Crystal	Space group	Functional	Result
Ca₂CuAuO₄ (calcium copper gold oxide)	P4/mmm	HSE06 hybrid DFT	cell volume per atom 13.8 Å³ per atom
Y₂S (yttrium sulfide)	P6₃mc	r²SCAN+SOC	cell volume per atom 26.1 Å³ per atom
GaB₂As₃	P3m1	DFT-LDA	calculated lowest direct band-gap energy E_dir 0.566 eV
Ti-Cd compound TiCd₂	P6/mmm	MACE-MPA-0 (machine-learned potential)	cell volume per atom 19.6 Å³ per atom